4H-SiC, C interstitial paired with a C interstitial, 4H polytype, charge 0, Cs symmetry, local vibrational mode: the 7th highest of 7, mostly of atoms other than the defect's C and C, in a phonon gap | r²SCAN | squared amplitude of the mode's normalized mass-weighted eigenvector on one C atom 1.44 Å from the defect's C: 0.29 | kinetic energy distribution (KED) fraction for one carbon atom in the vicinity of the defect: 0.14 | kinetic energy fraction of the mode localized on a Si neighbor at 1.75 Å from the defect C: 0.11 | kinetic energy fraction of the mode localized on a Si neighbor at 1.71 Å from the defect C: 0.06 | squared amplitude of the mode's normalized mass-weighted eigenvector on one C atom 1.42 Å from the defect's C: 0.06 | fraction of the mode's kinetic energy on one of the two C atoms of the defect: 0.04
quartz (SiO₂) in P3₂21, Hf substituting for Si paired with interstitial H, charge +1, C1 symmetry, local vibrational mode: the only one found about its light atoms, mainly a stretch of O-H | r²SCAN (remark: further local modes may be missing) | mode kinetic energy fraction on the defect H: 0.94 | mode kinetic energy fraction on O at 0.99 Å from the defect's H: 0.06 | vibration angle of the defect's H atom with respect to the c-axis: 86 °
β-Si₃N₄ in P6₃/m, Mg substituting for Si, charge -1, Cs symmetry, local vibrational mode: the highest of 3, mostly of atoms other than the defect's Mg | r²SCAN | fraction of the mode's kinetic energy on an N atom 1.92 Å from the defect's Mg (larger fraction of 2 such atoms): 0.40 | kinetic energy distribution (KED) fraction for the more weakly contributing of 2 N atoms located 1.92 Å from the defect Mg: 0.34
wurtzite GaN in P6₃mc, Si substituting for Ga paired with interstitial H, charge 0, Cs symmetry, local vibrational mode: the 3rd highest of 11 | r²SCAN | mode kinetic energy fraction on the defect H: 0.94 | mode kinetic energy fraction on N at 1.82 Å from the defect's Si: 0.03 | vibration angle of the defect's H atom with respect to the c-axis: 17 °
diamond cubic Si in Fd-3m, interstitial C paired with interstitial C, charge -1, C2h symmetry, local vibrational mode: the 3rd highest of 5 | r²SCAN | mode kinetic energy fraction on the defect C with the shorter nearest-neighbor C–Si distance: 0.71 | kinetic energy fraction of the mode localized on a Si neighbor at 1.79 Å from the defect C: 0.18 | kinetic energy fraction of the mode localized on a Si neighbor at 1.81 Å from the defect C: 0.09 | angle of the motion from a ⟨100⟩ direction (for the defect's C with the shorter distance to its nearest Si): 21 degrees
baddeleyite-type HfO₂, Si substituting for Hf paired with interstitial F, charge -1, C1 symmetry, local vibrational mode: the 2nd highest of 4, mainly a stretch of O-Si | r²SCAN | fraction of the mode's kinetic energy on an O atom 1.60 Å from the defect's Si (larger fraction of 2 such atoms): 0.42 | mode kinetic energy fraction on the defect Si: 0.37 | kinetic energy distribution (KED) fraction for the more weakly contributing of 2 O atoms located 1.60 Å from the defect Si: 0.14 | mode kinetic energy fraction on the defect F: 0.03
alpha-Al₂O₃, interstitial H paired with interstitial H, charge +2, C1 symmetry, local vibrational mode: the 5th highest of 6, shared by the defect's H and H | r²SCAN | fraction of the mode's kinetic energy on the other of the two defect H atoms: 0.45 | fraction of the mode's kinetic energy on one of the two H atoms of the defect: 0.44 | fraction of the mode's kinetic energy on an O atom 0.99 Å from the defect's H (larger fraction of 2 such atoms): 0.03 | kinetic energy distribution (KED) fraction for the more weakly contributing of 2 O atoms located 0.99 Å from the defect H: 0.03 | angle of the mode eigenvector to the crystallographic c axis at the second of the defect's two hydrogen atoms: 82 °